Simulation summary

According to LAK on r²SCAN geometries, an O atom (bonded to 2 In and 1 Zn; 3.46 Å from the defect) at interstitial H (charge +1; as a hydroxyl; nearest metals Zn at 2.4 Å, In at 2.5 Å, Zn at 2.5 Å, In at 2.9 Å and Zn at 3.1 Å) in amorphous In-Zn oxide (In:Zn = 2:1) (remark: such values missed their lab check; a learned potential made the glass) has an oxygen-17 quadrupolar coupling C_Q of -3.97 MHz.

According to r²SCAN, an O atom (bonded to 4 Zn; to 1 In and 2 Zn without the defect; 2.80 Å from the defect) at interstitial H (charge -1; as a hydroxyl; nearest metals Zn at 2.2 Å, Zn at 2.4 Å, Zn at 2.5 Å, In at 2.7 Å and In at 2.7 Å) in a-InZnO (In:Zn = 1:2) (remark: such values missed their lab check; a learned potential made the glass; metals trap two of the electrons, and in HSE06 such forms are almost never as stable as charge +1; includes a lasting rearrangement of the glass) has an oxygen-17 quadrupolar coupling C_Q of 2.55 MHz and a η (EFG) of 0.53.

At the r²SCAN with semicore states level, an O atom (bonded to 3 Ga at 1.80 to 2.13 Å) in Ga2O3 with an amorphous structure (pristine structure from quench run 8) (remark: such values missed their lab check; a learned potential made the glass; the sign means little, as η is near 1) shows an oxygen-17 quadrupolar coupling C_Q of 5.19 MHz.

According to r²SCAN with semicore states, an O atom (bonded to 4 In at 2.10 to 2.29 Å) in a-InZnO (In:Zn = 5:1) (pristine structure from quench run 3) (remark: such values missed their lab check; a learned potential made the glass) has an oxygen-17 quadrupolar coupling C_Q of 2.58 MHz.

At the LAK on r²SCAN geometries level, an O atom (bonded to 4 Zn; 3.21 Å from the defect) at an O vacancy (charge 0; the missing O was bonded to 1 Ga and 3 Zn; nearest metals Zn at 1.6 Å, Ga at 1.6 Å, Zn at 1.8 Å, Ga at 3.0 Å and Zn at 3.0 Å) in amorphous Ga-Zn oxide (Ga:Zn = 1:1) (remark: such values missed their lab check; a learned potential made the glass) shows an oxygen-17 quadrupolar coupling C_Q of -2.08 MHz.

At the HSE06 on r²SCAN geometries level, an O atom (bonded to 4 Zn; 3.83 Å from the defect) at interstitial H (charge -1; as a hydroxyl; nearest metals Zn at 2.4 Å, Zn at 2.5 Å, Zn at 2.7 Å, Zn at 2.8 Å and In at 2.8 Å) in a-InZnO (In:Zn = 1:5) (remark: such values missed their lab check; a learned potential made the glass; it may ionize in a larger cell; metals trap two of the electrons, and in HSE06 such forms are almost never as stable as charge +1; includes a lasting rearrangement of the glass) shows an oxygen-17 quadrupolar coupling C_Q of 3.22 MHz.

At the r²SCAN with semicore states level, an O atom (bonded to 1 In, 1 Ga and 2 Zn at 1.84 to 2.25 Å) in amorphous InGaZnO_x (In/Ga/Zn molar ratio 2/1/3) (pristine structure from quench run 6) (remark: such values missed their lab check; a learned potential made the glass; the sign means little, as η is near 1) shows an oxygen-17 quadrupolar coupling C_Q of 2.08 MHz.

At the LAK on r²SCAN geometries level, an O atom (bonded to 3 In and 1 Zn at 2.09 to 2.39 Å) in amorphous InGaZnO_x (In/Ga/Zn molar ratio 3/2/1) (pristine structure from quench run 6) (remark: such values missed their lab check; a learned potential made the glass; the sign means little, as η is near 1) shows an oxygen-17 quadrupolar coupling C_Q of -2.24 MHz.

At the LAK on r²SCAN geometries level, an O atom (bonded to 3 Ga and 1 Zn at 1.84 to 2.23 Å) in amorphous In-Ga-Zn oxide (In:Ga:Zn = 1:4:1) (defect-free, quenched sample 8) (remark: such values missed their lab check; a learned potential made the glass) shows an oxygen-17 quadrupolar coupling C_Q of 3.18 MHz.

At the HSE06 on r²SCAN geometries level, an O atom (bonded to 1 In and 2 Ga; 2.58 Å from the defect) at interstitial H (charge -1; as a hydroxyl; nearest metals In at 2.5 Å, In at 2.5 Å, Ga at 2.5 Å, Ga at 2.6 Å and In at 2.6 Å) in amorphous In-Ga oxide (In:Ga = 1:2) (remark: such values missed their lab check; a learned potential made the glass; metals trap two of the electrons, and in HSE06 such forms are almost never as stable as charge +1) shows an oxygen-17 quadrupolar coupling C_Q of 5.33 MHz.

At the HSE06 on r²SCAN geometries level, an O atom (bonded to 2 In and 1 Ga; 3.72 Å from the defect) at interstitial H (charge -1; as a hydroxyl; nearest metals Ga at 2.3 Å, Ga at 2.6 Å, In at 2.6 Å, In at 2.9 Å and Ga at 3.1 Å) in a-InGaO (In:Ga = 1:1) (remark: such values missed their lab check; a learned potential made the glass; metals trap two of the electrons, and in HSE06 such forms are almost never as stable as charge +1; includes a lasting rearrangement of the glass) shows an oxygen-17 quadrupolar coupling C_Q of 4.70 MHz.

According to r²SCAN, an O atom (bonded to 1 In and 3 Ga; 3.41 Å from the defect) at an O vacancy (charge +2; the missing O was bonded to 1 In and 2 Ga; nearest metals Ga at 1.9 Å, Ga at 2.3 Å, In at 2.5 Å, In at 3.0 Å and Ga at 3.2 Å) in amorphous InGaZnO_x (In/Ga/Zn molar ratio 2/3/1) (remark: such values missed their lab check; a learned potential made the glass) has an oxygen-17 quadrupolar coupling C_Q of 3.85 MHz and a η (EFG) of 0.44.

According to LAK on r²SCAN geometries, an O atom (bonded to 1 In and 2 Ga at 1.83 to 2.07 Å) in a-InGaO (In:Ga = 1:5) (pristine structure from quench run 5) (remark: such values missed their lab check; a learned potential made the glass) has an oxygen-17 quadrupolar coupling C_Q of 5.20 MHz.

According to LAK on r²SCAN geometries, an O atom (bonded to 2 Ga and 1 Zn; 3.63 Å from the defect) at an O vacancy with one H 2.4 Å away (charge -1; as H on metal; the missing O was bonded to 1 Ga and 3 Zn; the metals nearest to the vacant site are Zn at 1.6 Å, Ga at 1.8 Å, Zn at 2.0 Å, Zn at 2.5 Å and Zn at 3.5 Å) in a-GaZnO (Ga:Zn = 1:2) (remark: such values missed their lab check; a learned potential made the glass; metals trap two of the electrons, and in HSE06 such forms are almost never as stable as charge +1) has an oxygen-17 quadrupolar coupling C_Q of 5.36 MHz.

According to HSE06 on r²SCAN geometries, an O atom (bonded to 1 In and 3 Zn; 3.72 Å from the defect) at an O vacancy (charge +2; the missing O was bonded to 1 In, 1 Ga and 2 Zn; nearest metals Zn at 2.2 Å, Zn at 2.4 Å, Ga at 2.5 Å, In at 2.6 Å and Ga at 3.5 Å) in InGaZnO4 with an amorphous structure (remark: such values missed their lab check; a learned potential made the glass) has an oxygen-17 quadrupolar coupling C_Q of 3.58 MHz.

At the LAK on r²SCAN geometries level, an O atom (bonded to 4 In; 3.27 Å from the defect) at interstitial H (charge +1; as a hydroxyl; nearest metals In at 2.5 Å, Ga at 2.6 Å, In at 2.6 Å, Ga at 2.8 Å and In at 2.8 Å) in a-InGaO (In:Ga = 2:1) (remark: such values missed their lab check; a learned potential made the glass) shows an oxygen-17 quadrupolar coupling C_Q of 3.78 MHz.

According to LAK on r²SCAN geometries, an O atom (bonded to 1 Ga and 3 Zn; 3.49 Å from the defect) at an O vacancy (charge 0; the missing O was bonded to 1 Ga and 2 Zn; nearest metals Zn at 1.6 Å, Zn at 1.6 Å, Ga at 2.4 Å, Zn at 2.7 Å and Zn at 2.8 Å) in amorphous Ga-Zn oxide (Ga:Zn = 1:5) (remark: such values missed their lab check; a learned potential made the glass; the sign means little, as η is near 1) has an oxygen-17 quadrupolar coupling C_Q of 3.13 MHz.

At the LAK on r²SCAN geometries level, an O atom (bonded to 1 Ga and 3 Zn at 1.89 to 2.00 Å) in amorphous InGaZnO_x (In/Ga/Zn molar ratio 1/3/2) (pristine structure from quench run 8) (remark: such values missed their lab check; a learned potential made the glass) shows an oxygen-17 quadrupolar coupling C_Q of 1.49 MHz.

According to HSE06 on r²SCAN geometries, an O atom (bonded to 4 In; 2.89 Å from the defect) at interstitial H (charge -1; as H on metal; nearest metals In at 1.8 Å, In at 2.0 Å, Ga at 2.9 Å, In at 3.1 Å and In at 3.3 Å) in a-InGaO (In:Ga = 3:1) (remark: such values missed their lab check; a learned potential made the glass; usually not the lowest form at this charge; the sign means little, as η is near 1) has an oxygen-17 quadrupolar coupling C_Q of -1.66 MHz.

According to HSE06 on r²SCAN geometries, an O atom (bonded to 3 In and 1 Zn; 3.51 Å from the defect) at interstitial H (charge -1; as a hydroxyl; nearest metals Ga at 2.7 Å, Zn at 2.7 Å, In at 2.8 Å, In at 3.0 Å and In at 3.2 Å) in amorphous InGaZnO_x (In/Ga/Zn molar ratio 10/1/1) (remark: such values missed their lab check; a learned potential made the glass; it may ionize in a larger cell; metals trap two of the electrons, and in HSE06 such forms are almost never as stable as charge +1; includes a lasting rearrangement of the glass) has an oxygen-17 quadrupolar coupling C_Q of -1.53 MHz.

According to r²SCAN, an O atom (bonded to 2 Ga and 1 Zn; 3.62 Å from the defect) at an O vacancy (charge 0; the missing O was bonded to 3 Ga; nearest metals Ga at 1.6 Å, Ga at 1.6 Å, Ga at 2.9 Å, Zn at 3.7 Å and Ga at 3.7 Å) in a-GaZnO (Ga:Zn = 5:1) (remark: such values missed their lab check; a learned potential made the glass) has an oxygen-17 quadrupolar coupling C_Q of 5.17 MHz and a η (EFG) of 0.65.

According to r²SCAN, an O atom (bonded to 2 In and 1 Ga; 2.83 Å from the defect) at interstitial H (charge +1; as a hydroxyl; nearest metals In at 2.6 Å, In at 2.6 Å, In at 2.6 Å, Ga at 2.7 Å and In at 2.8 Å) in amorphous InGaZnO_x (In/Ga/Zn molar ratio 3/1/1) (remark: such values missed their lab check; a learned potential made the glass; includes a lasting rearrangement of the glass) has an oxygen-17 quadrupolar coupling C_Q of 5.90 MHz and a η (EFG) of 0.26.

According to HSE06 on r²SCAN geometries, an O atom (bonded to 4 In; 2.98 Å from the defect) at an O vacancy with one H 2.5 Å away (charge -1; as H on metal; the missing O was bonded to 3 In; the metals nearest to the vacant site are In at 1.7 Å, In at 2.0 Å, In at 2.5 Å, In at 3.3 Å and In at 4.0 Å) in In2O3 with an amorphous structure (remark: such values missed their lab check; a learned potential made the glass; it may ionize in a larger cell; metals trap two of the electrons, and in HSE06 such forms are almost never as stable as charge +1) has an oxygen-17 quadrupolar coupling C_Q of 1.99 MHz.

According to HSE06 on r²SCAN geometries, an O atom (bonded to 1 Ga and 2 Zn; 3.10 Å from the defect) at an O vacancy with one H 2.3 Å away (charge -1; as H on metal; the missing O was bonded to 1 In, 1 Ga and 1 Zn; the metals nearest to the vacant site are Ga at 1.6 Å, In at 1.8 Å, Zn at 2.6 Å, Zn at 2.9 Å and Ga at 3.4 Å) in amorphous In-Ga-Zn oxide (In:Ga:Zn = 2:1:1) (remark: such values missed their lab check; a learned potential made the glass; metals trap two of the electrons, and in HSE06 such forms are almost never as stable as charge +1) has an oxygen-17 quadrupolar coupling C_Q of 4.34 MHz.